Simulation summary

When ZnMe2 adsorbed on α-quartz SiO2(0001) with 9.7 geminal silanols per nm² (coverage 0.70 per nm², intact) is calculated with rev-vdW-DF2//r2SCAN+rVV10 (remark: the same calculation in r2SCAN+rVV10 missed its lab check), the adsorption energy (negative if bound) is -0.30 eV.

We ran r2SCAN on HSE06 geometries on a pair made of titanium replacing silicon and a nitrogen vacancy defect in β-Si$_{3}$N$_{4}$ (charge -3, spin 1, on the N site with 3 Si at a mean 1.74 Å, about Cs symmetry, nucleus: Ti with 3 N at 2.02 to 2.11 Å and 2 Si at 2.48 Å, part of the defect and with the most spin) (remark: transition-metal guests' couplings missed their lab check; the ground state is unsure; the orbital term is left out, and may be large; in a test radical the isotropic part was over 25% off the all-electron value) and found that its axial ⁴⁷Ti hyperfine coupling b (A∥ = a + 2b) is -4.46 MHz.

When the etch step (*Si)SiF3 + HF(g) → *SiH + SiF4(g) (HF breaking the last Si-Si back bond; once the site has reacted with 2 F2) on Si$_{0.5}$Ge$_{0.5}$(100)-(2×1):F (one F per dimer atom) (Si site with initial bond lengths Si–F 1.56, 1.58, 1.59 Å and Si–Si 2.34 Å, 2.34 Å bond cleaved, 1.22 nm² cell) is calculated with HSE06-D3(BJ)//r2SCAN+rVV10 (remark: its k-points omit Γ, so the gap may be too wide; may include the relief of strain in an etched pit; one random arrangement of the alloy; other bonds change too), the calculated gap of the thin slab with its surface states (after the step, with any gaseous product gone) is 2.06 eV, the highest occupied level of the slab (after the step, with any gaseous product gone, relative to vacuum) is -7.41 eV and the lowest unoccupied level of the slab (after the step, with any gaseous product gone, relative to vacuum) is -5.35 eV.

When a missing gallium atom with added H near the interface of amorphous HfO$_{2}$ on amorphous InGa$_{3}$Zn$_{2}$O$_{8}$ (in the amorphous InGa$_{3}$Zn$_{2}$O$_{8}$, 3.0 Å away from interface 1) is calculated with HSE (remark: one site in one model; the defect moves or rebonds away from this site; includes a wider rearrangement of the stack; the passivant doesn't stay bonded at the defect; an unsure charge correction; not checked against measurements), the binding energy (positive if bound) relative to a free H atom (Fermi level at the VBM of amorphous InGa3Zn2O8) is 6.66 eV.

We ran r2SCAN+rVV10//rev-vdW-DF2 on the reaction CHC* → CH* + C* on Co/Si-terminated CoSi(100) precovered with 12.8 Si per nm² (in-plane cell area 1.17 nm²) (remark: not checked against measurements; the surface itself rearranges; the products may have a lower form, or attract; the slab's lower magnetic state isn't used) and found that its reaction energy (each species adsorbed separately) is 0.52 eV.

We ran rev-vdW-DF2 on I atom transfer from adsorbed SiHI$_{2}$ to the Si-terminated (112) surface of tetragonal MoSi$_{2}$, leaving SiHI* (remark: not checked against measurements) and found that its reaction energy (each species adsorbed separately) is -0.49 eV.

We ran PBEsol + Kubo-Greenwood on amorphous Rh$_{35}$Al$_{65}$ (a-Rh$_{35}$Al$_{65}$) (melt-and-quench structure, atoms held fixed) (remark: the same calculation in r2SCAN missed its lab check on glasses; a learned potential made the glass) and found that its residual resistivity is 205 μΩ cm.

When one Ir atom on a free-standing octahedral (1T) SnS$_{2}$ monolayer missing one S atom from its upper face is calculated with RPBE on r2SCAN+rVV10 geometries (remark: the same calculation in r2SCAN+rVV10 missed its lab check), the binding energy (at its deepest site, against the free atom, positive if bound) is 6.37 eV, the energy relative to the free atom (at the transition state for passing through) is -3.71 eV, the energy relative to an adatom on the pristine sheet (at its deepest site) is -1.38 eV and the energy relative to an adatom on the pristine sheet (at the transition state for passing through) is 1.29 eV.

We ran PBE0-D3(BJ)//ωB97X-D3(BJ) on the gas-phase dissociative electron attachment e⁻ + C2F5COF → CF3CFCFO + F⁻ (parent molecule: pentafluoropropionyl fluoride) (remark: not checked against measurements) and found that its thermochemical threshold energy at 0 K is 1.16 eV.

When an O atom (bonded to 2 Ga and 1 Zn at 1.85 to 2.03 Å) in a-InGaZnO$_{4}$ (cooling rate 270 K/ps) (sample 1, generated by quenching, no defect introduced) is calculated with LAK on r2SCAN geometries (remark: such values missed their lab check; a learned potential made the glass), the quadrupole coupling C_Q of ¹⁷O is 4.56 MHz.

When an In atom (bonded to 6 O; to 5 O without the defect; 3.31 Å from the defect) at an O vacancy holding one H (charge -1; as H on metal; the missing O was bonded to 4 Zn; nearest metals Zn at 1.3 Å, Zn at 1.7 Å, Zn at 1.7 Å, Zn at 2.8 Å and In at 3.3 Å) in amorphous oxide of In and Zn in the atomic ratio 1:3 is calculated with r²SCAN (remark: such values missed their lab check, which had only other elements; a learned potential made the glass; it may ionize in a larger cell; metals trap two of the electrons, and in HSE06 such forms are almost never as stable as charge +1; includes a lasting rearrangement of the glass), the quadrupole coupling C_Q of ¹¹⁵In is 138 MHz and the field-gradient asymmetry η is 0.40.

When 4H-Ag (P63/mmc) is calculated with PBEsol + Boltzmann transport, the phonon-limited resistivity at 295 K (along a) is 1.82 μΩ cm, the phonon-limited resistivity at 295 K (along c) is 1.73 μΩ cm and the phonon-limited resistivity at 295 K (averaged over directions) is 1.79 μΩ cm.

When the reaction Si-O + HF → Si-F + H-O of one molecule with one Si-O bond in Zn$_{2}$SiO$_{4}$ (amorphous) (attack on Si with 4 O ligands, at one bond of length 1.64 Å selected for a low TS, leaving O attached to 1 Si and 2 Zn at 108° and 125° relative to the bond) is calculated with PBE0-D3(BJ) on r2SCAN+rVV10 geometries (remark: a learned potential made the glass; the molecule is no longer intact at the start), the calculated gap of the cell at Γ (with the molecule beside it, before it reacts) is 4.83 eV.

We ran r2SCAN ΔSCF on r2SCAN+rVV10 geometries on a C atom (in C8H8O2Ru; bonded to 2 H and 2 C; one of 2 alike) of reacted tricarbonyl(1,3-cyclohexadiene)ruthenium (split into C8H8O2Ru (on Mo and O) and CO (on Mo)) on (110) surface of molybdenum with a 2×1 superstructure of oxygen in threefold hollows at half-monolayer coverage (adsorption density 0.89 nm⁻²) (remark: not checked against measurements; other products may be lower) and found that its core-level C 1s binding-energy shift (relative to C bonded to 2 H and 2 C in gaseous Ru(chd)(CO)3, after adding the adsorbate-free surface's work function) is -1.18 eV, its initial-state part of the C 1s shift (relative to C bonded to 2 H and 2 C in gaseous Ru(chd)(CO)3, after adding the adsorbate-free surface's work function) is 0.55 eV and its final-state (screening) part of the C 1s shift (relative to C bonded to 2 H and 2 C in gaseous Ru(chd)(CO)3, after adding the adsorbate-free surface's work function) is -1.73 eV.

When a surface Ti atom (bonded to 8 Si, and to F of the adsorbate; level with the adsorbate-free surface's top heavy atom; one of 3 alike) beside intact adsorbed hexafluorobutadiene on bare, unpassivated (001) surface of the C54 polymorph of TiSi$_{2}$ (adsorption density 0.64 nm⁻²) is calculated with PBEsol ΔSCF on r2SCAN+rVV10 geometries (remark: its lab check passed, but had no case like this; the thin slab distorts; the surface is metastable, as it has a lower form; its calibration, in a metal, may not carry over; at best metastable, as a reacted form is lower), the core-level Ti 2p3/2 binding energy (from the Fermi level, calibrated to one measured line) is 453.87 eV.

When the gas-phase dissociation AlMe2 → AlMe + CH3 is calculated with CCSD(T)//ωB97X-D3(BJ) (remark: not checked against measurements), the bond dissociation energy at 0 K is 1.81 eV.

When the gas-phase reaction CoCp(CO) + SiF(OH)(OSiH3)2 → CoH(OSiF(OSiH3)2)Cp(CO) (second reactant: a molecular model of a silanol beside a fluoride; surface modeled: silica) is calculated with transition-state theory with Eckart tunneling on ωB97M-V//ωB97X-D3(BJ) (remark: not checked against measurements; needs a change of spin, so may be far slower), the log10 of the rate constant in cm³ molecule⁻¹ s⁻¹ (100 °C, singlet path, high-pressure limit) is -29.8, the log10 of the rate constant in cm³ molecule⁻¹ s⁻¹ (200 °C, singlet path, high-pressure limit) is -27.4, the log10 of the rate constant in cm³ molecule⁻¹ s⁻¹ (300 °C, singlet path, high-pressure limit) is -25.7 and the log10 of the rate constant in cm³ molecule⁻¹ s⁻¹ (400 °C, singlet path, high-pressure limit) is -24.5.

When arsenic at an interstitial site in Si (net magnetization 1 μB (q = 0), 0 μB (q = -1)) is calculated with r²SCAN (remark: such values missed their lab check), the relaxation energy (charge 0, from the geometry of charge -1) is 0.10 eV and the relaxation energy (charge -1, from the geometry of charge 0) is 0.11 eV.

We ran rev-vdW-DF2 on an ordered monolayer of the thiol C4H10S (R-SH → RS* + ½ H2, R = butyl) on clean tungsten (110) surface (3.54 × 10¹⁴ molecules/cm², 1 per cell) (remark: not checked against measurements) and found that its reaction energy per molecule (from the uncoated surface and the gas, negative if favourable) is -2.70 eV, its reaction energy per area (from the uncoated surface and the gas, negative if favourable) is -9.5 eV/nm² and its work function of the uncoated surface is 5.06 eV.

We ran RPBE-D3//r2SCAN+rVV10 on AlHMe2 adsorbed on bare Ge(100), with buckled dimers (p(2×2)) (coverage 0.78 per nm², reacted: split into AlC2H6 (on Ge) and H (on Ge), 1 Al-H bond opened) (remark: the same calculation in r2SCAN+rVV10 missed its lab check; counts from the monomer, though the vapour can be largely dimers; other products may be lower) and found that its reactive adsorption energy from the gas (negative if exothermic) is -1.55 eV.

When an O atom (bonded to 3 In and 1 Ga; 3.65 Å from the defect) at interstitial H (charge -1; as a hydroxyl; nearest metals In at 2.6 Å, Ga at 2.6 Å, In at 2.8 Å, In at 2.8 Å and In at 3.1 Å) in amorphous In-Ga oxide (In:Ga = 3:1) is calculated with r²SCAN (remark: such values missed their lab check; a learned potential made the glass; it may ionize in a larger cell; metals trap two of the electrons, and in HSE06 such forms are almost never as stable as charge +1; includes a lasting rearrangement of the glass), the quadrupole coupling C_Q of ¹⁷O is 2.25 MHz and the field-gradient asymmetry η is 0.37.

We ran unimolecular rate theory on ωB97M-V//PBE0-D3(BJ) on gaseous Ni(CH2CHCH2)2 (10 Pa in 100 Pa N$_{2}$) (remark: this method missed its lab check on main-group rates; the fastest channel needs a change of spin, so may be far slower) and found that its log10 of an upper bound on the total one-step unimolecular decomposition rate in s⁻¹ (100 °C) is -16.4, its log10 of an upper bound on the total one-step unimolecular decomposition rate in s⁻¹ (200 °C) is -9.1, its log10 of an upper bound on the total one-step unimolecular decomposition rate in s⁻¹ (300 °C) is -4.4, its log10 of an upper bound on the total one-step unimolecular decomposition rate in s⁻¹ (400 °C) is -1.2 and its temperature at which an upper bound on the total one-step unimolecular decomposition rate reaches 0.01 s⁻¹ is 370 °C.

When an O atom (bonded to 4 In; 2.57 Å from the defect) at an O vacancy holding one H (charge +1; as H on metal; the missing O was bonded to 3 In and 1 Zn; nearest metals Zn at 2.0 Å, In at 2.2 Å, In at 2.2 Å, In at 2.7 Å and Zn at 3.3 Å) in amorphous oxide of In and Zn in the atomic ratio 1:1 is calculated with r²SCAN (remark: such values missed their lab check; a learned potential made the glass), the quadrupole coupling C_Q of ¹⁷O is 2.68 MHz and the field-gradient asymmetry η is 0.52.

When Cl at the Σ7 (111) twist grain boundary in fcc Cu (0.86 solutes per nm² of boundary) is calculated with GGA-PBEsol (remark: the same calculation in r2SCAN missed its lab check), the segregation energy from its most stable site in bulk Cu (negative if bound) (most stable site) is -0.56 eV.